DFT results

At the r²SCAN level, CrRh3Zn2 (P4/mmm) shows a d ln M/d ln V of 1.04 and a B of 198 GPa.
According to r²SCAN, KEr(SO4)2 (P21/c, #14) has a mean Bader charge on potassium atoms of 0.90 e, a mean Bader charge on erbium atoms of 2.36 e, a mean Bader charge on sulfur atoms of 4.11 e and a mean Bader charge on oxygen atoms of -1.44 e.
At the r²SCAN level, CaPd2Au3 (P6/mmm, #191) shows a real part of the relative permittivity at 633 nm of -5.5 and an ε2 at 633 nm of 15.
At the r²SCAN level, Tb3SbO7 (Cmcm, #63) shows an electron effective mass me* along the a direction of 0.53 m₀, an electron effective mass along [001] of 0.56 m₀ and an electron effective mass along b of 0.57 m₀.